Simulation summary

NdYI₆ (C2); HSE06 hybrid DFT (remark: 4f levels left out); calculated bandgap 3.42 eV
C₁₈H₂₆K₂N₂O₄S₄ (P1̄); HSE06 hybrid DFT; calculated bandgap 3.85 eV
sulvanite-type copper tantalum telluride; HSE06 hybrid DFT; calculated bandgap 1.72 eV
D03 FeCo₃; r2SCAN meta-GGA; calculated bandgap 0.00 eV